CCSD(T)//PBE0-D3(BJ) gives the gas-phase reaction ReCp(CO)2(NH3) → ReCp(CO)2 + NH3 (remark: not checked against measurements) a ΔH$_{diss}$(298 K) of the bond of 159.4 kJ/mol.

ωB97M(2)//PBE0-D3(BJ) gives the gas-phase reaction GaMe2(NHMe) → GaMe2 + NHMe (remark: not checked against measurements) a ΔH$_{diss}$(298 K) of the bond of 367.9 kJ/mol.

CCSD(T)//PBE0-D3(BJ) predicts that the gas-phase reaction Ti(OMe)3(OiPr) → Ti(OMe)3 + OiPr (remark: not checked against measurements) has a ΔH$_{diss}$(298 K) of the bond of 410.1 kJ/mol.

ωB97M-V//PBE0-D3(BJ) predicts that the gas-phase reaction CoCp(C2H4)(CO) → CoCp(CO) + C2H4 (remark: this method missed its lab check; unsure, as CCSD(T) disagrees) has a ΔH$_{diss}$(298 K) of the bond of 84.3 kJ/mol, a ΔG (298 K, 1 bar) of 29 kJ/mol, a ΔG (500 K, 1 bar) of -9 kJ/mol and a ΔG (700 K, 1 bar) of -46 kJ/mol.

ωB97M(2)//PBE0-D3(BJ) predicts that the gas-phase reaction Te(iBu)2 → Te(iBu) + iBu has a ΔH$_{diss}$(298 K) of the bond of 227.1 kJ/mol.

ωB97M-V//PBE0-D3(BJ) gives the gas-phase reaction Ga(Me-amd)3 → Ga(Me-amd)2 + Me-amd (Me-amd: N,N'-dimethylacetamidinato) (remark: not checked against measurements) a ΔH$_{diss}$(298 K) of the bond of 357.1 kJ/mol, a ΔG (298 K, 1 bar) of 298 kJ/mol, a ΔG (500 K, 1 bar) of 255 kJ/mol and a ΔG (700 K, 1 bar) of 211 kJ/mol.

r2SCAN-D4//PBE0-D3(BJ) predicts that the gas-phase reaction Mg(tBu)2 → Mg(tBu) + tBu (remark: not checked against measurements) has a ΔH$_{diss}$(298 K) of the bond of 153.3 kJ/mol.

ωB97M-V//PBE0-D3(BJ) predicts that the gas-phase reaction AlBr3(CO) → AlBr3 + CO (remark: this method missed its lab check) has a ΔH$_{diss}$(298 K) of the bond of 41.7 kJ/mol, a ΔG (298 K, 1 bar) of 1 kJ/mol, a ΔG (500 K, 1 bar) of -29 kJ/mol and a ΔG (700 K, 1 bar) of -58 kJ/mol.

ωB97M-V//PBE0-D3(BJ) gives the gas-phase reaction TaF2(OH)3 → TaF2(OH)2 + OH (remark: not checked against measurements) a ΔH$_{diss}$(298 K) of the bond of 476.7 kJ/mol, a ΔG (298 K, 1 bar) of 427 kJ/mol, a ΔG (500 K, 1 bar) of 393 kJ/mol and a ΔG (700 K, 1 bar) of 360 kJ/mol.

PBE0-D3(BJ) gives the gas-phase reaction Mg(NH2)2 → Mg(NH2) + NH2 (remark: not checked against measurements) a ΔH$_{diss}$(298 K) of the bond of 331.8 kJ/mol and an entropy change of the reaction at 298 K and 1 bar of 147 J/(mol K).

PBE0-D3(BJ) predicts that the gas-phase reaction YCl2(NCO) → YCl2 + NCO (remark: not checked against measurements) has a ΔH$_{diss}$(298 K) of the bond of 506.5 kJ/mol and an entropy change of the reaction at 298 K and 1 bar of 155 J/(mol K).

r2SCAN-D4//PBE0-D3(BJ) gives the gas-phase reaction SiF4(NH2Me) → SiF4 + MeNH2 (remark: not checked against measurements) a ΔH$_{diss}$(298 K) of the bond of 53.3 kJ/mol.

ωB97M-V//PBE0-D3(BJ) predicts that the gas-phase reaction GaF3(PH3) → GaF3 + PH3 (remark: this method missed its lab check) has a ΔH$_{diss}$(298 K) of the bond of 81.2 kJ/mol, a ΔG (298 K, 1 bar) of 42 kJ/mol, a ΔG (500 K, 1 bar) of 14 kJ/mol and a ΔG (700 K, 1 bar) of -14 kJ/mol.

PBE0-D3(BJ) gives the gas-phase reaction Cu(OH) → Cu + OH (remark: not checked against measurements) a ΔH$_{diss}$(298 K) of the bond of 290.5 kJ/mol and an entropy change of the reaction at 298 K and 1 bar of 105 J/(mol K).

CCSD(T)//PBE0-D3(BJ) gives the gas-phase reaction NbF4(hmds) → NbF4 + hmds (hmds: bis(trimethylsilyl)amido) (remark: not checked against measurements) a ΔH$_{diss}$(298 K) of the bond of 393.4 kJ/mol.

CCSD(T)//PBE0-D3(BJ) gives the gas-phase reaction MnCp(CO)2(PH3) → MnCp(CO)2 + PH3 (remark: a ground state's spin is unsure) a ΔH$_{diss}$(298 K) of the bond of 181.7 kJ/mol.

ωB97M(2)//PBE0-D3(BJ) predicts that the gas-phase reaction SnCl3(OPh) → SnCl3 + OPh (remark: not checked against measurements) has a ΔH$_{diss}$(298 K) of the bond of 242.5 kJ/mol.

CCSD(T)//PBE0-D3(BJ) gives the gas-phase reaction SiF3(OEt) → SiF3 + OEt (remark: not checked against measurements) a ΔH$_{diss}$(298 K) of the bond of 534.2 kJ/mol.

CCSD(T)//PBE0-D3(BJ) gives the gas-phase reaction RhCp(C2Me2)(CO) → RhCp(C2Me2) + CO (C2Me2: 2-butyne) (remark: not checked against measurements) a ΔH$_{diss}$(298 K) of the bond of 118.2 kJ/mol.

CCSD(T)//PBE0-D3(BJ) predicts that the gas-phase reaction ZnH(OH) → ZnH + OH (remark: not checked against measurements) has a ΔH$_{diss}$(298 K) of the bond of 440.1 kJ/mol.

CCSD(T)//PBE0-D3(BJ) gives the gas-phase reaction Cu(hfac)(PH3) → Cu(hfac) + PH3 (hfac: hexafluoroacetylacetonato) a ΔH$_{diss}$(298 K) of the bond of 145.5 kJ/mol.

PBE0-D3(BJ) gives the gas-phase reaction BBr3(PMe3) → BBr3 + PMe3 (remark: this method missed its lab check) a ΔH$_{diss}$(298 K) of the bond of 161.3 kJ/mol and an entropy change of the reaction at 298 K and 1 bar of 170 J/(mol K).

ωB97M-V//PBE0-D3(BJ) in PySCF predicts that the gas-phase reaction CuCp2 → CuCp + Cp (remark: not checked against measurements) has a ΔH$_{diss}$(298 K) of the bond of 171.4 kJ/mol.

ωB97M-V//PBE0-D3(BJ) gives the gas-phase reaction SnH3Ph → SnH3 + Ph (remark: not checked against measurements) a ΔH$_{diss}$(298 K) of the bond of 323.5 kJ/mol, a ΔG (298 K, 1 bar) of 279 kJ/mol, a ΔG (500 K, 1 bar) of 248 kJ/mol and a ΔG (700 K, 1 bar) of 218 kJ/mol.

PBE0-D3(BJ) gives the gas-phase reaction HfF(OH)3 → Hf(OH)3 + F (remark: not checked against measurements) a ΔH$_{diss}$(298 K) of the bond of 646.9 kJ/mol and an entropy change of the reaction at 298 K and 1 bar of 128 J/(mol K).

r2SCAN-D4//PBE0-D3(BJ) predicts that the gas-phase reaction Rh(CO)3 → Rh(CO)2 + CO (remark: not checked against measurements) has a ΔH$_{diss}$(298 K) of the bond of 154.8 kJ/mol.

ωB97M-V//PBE0-D3(BJ) gives the gas-phase reaction Cu(acac)2 → Cu(acac) + acac (acac: acetylacetonato) (remark: not checked against measurements) a ΔH$_{diss}$(298 K) of the bond of 292.8 kJ/mol, a ΔG (298 K, 1 bar) of 232 kJ/mol, a ΔG (500 K, 1 bar) of 188 kJ/mol and a ΔG (700 K, 1 bar) of 145 kJ/mol.

ωB97M-V//PBE0-D3(BJ) predicts that the gas-phase reaction BCl3(py) → BCl3 + pyridine (py: pyridine) (remark: this method missed its lab check) has a ΔH$_{diss}$(298 K) of the bond of 111.8 kJ/mol, a ΔG (298 K, 1 bar) of 62 kJ/mol, a ΔG (500 K, 1 bar) of 27 kJ/mol and a ΔG (700 K, 1 bar) of -6 kJ/mol.

PBE0-D3(BJ) gives the gas-phase reaction La(nacnac)3 → La(nacnac)2 + nacnac (nacnac: N,N'-dimethyl-2,4-pentanediiminato) (remark: not checked against measurements; the functionals disagree widely) a ΔH$_{diss}$(298 K) of the bond of 413.6 kJ/mol and an entropy change of the reaction at 298 K and 1 bar of 220 J/(mol K).

ωB97M(2)//PBE0-D3(BJ) gives the gas-phase reaction GeF3(OH) → GeF3 + OH (remark: not checked against measurements) a ΔH$_{diss}$(298 K) of the bond of 436.9 kJ/mol.

ωB97M(2)//PBE0-D3(BJ) gives the gas-phase reaction GaCl3(NH3) → GaCl3 + NH3 (remark: this method missed its lab check) a ΔH$_{diss}$(298 K) of the bond of 128.2 kJ/mol.

r2SCAN-D4//PBE0-D3(BJ) gives the gas-phase reaction Mg(CF3)Cl → MgCl + CF3 (remark: not checked against measurements) a ΔH$_{diss}$(298 K) of the bond of 240.4 kJ/mol.